| compound | space group | system | theory | remark | result |
|---|---|---|---|---|---|
| La3 O6 Sc1 | R-3, rhombohedral | -1.5% (11-20) biaxial strain | DFT-PBE | - | average volume per atom 16.5 Å³ per atom |
| Al1 Co1 Ni2 | R-3m, rhombohedral | - | PET-OMat-S (machine-learned potential) | without LO-TO splitting | highest Γ-point phonon frequency 351 1/cm |
| Mo1 Se2 Te6 W3 | Pm, monoclinic | -1% (001) biaxial strain | PBE+D3(BJ) | - | length of lattice vector a 6.182 Å; lattice parameter b 3.372 Å; c-axis lattice parameter 13.46 Å; density 9.301 g/cm3; average nearest-neighbor distance 2.641 Å; shortest bond length from Te to its first coordination sphere 2.684 Å |
| In3GaSe4 | I-42m | -0.5% biaxial strain in the (001) plane | DFT (LDA) | - | lowest zone-centre optic mode frequency (negative when imaginary) -34.30 1/cm |